Computed values

Task: estimate the DFT (PBEsol) result for Ti3ZnAlIn (I4/mmm).
Answer: polycrystalline longitudinal sound velocity 5.749 km s⁻¹, v_t (polycrystal) 3.161 km s⁻¹ and Θ_D (elastic) 413.5 K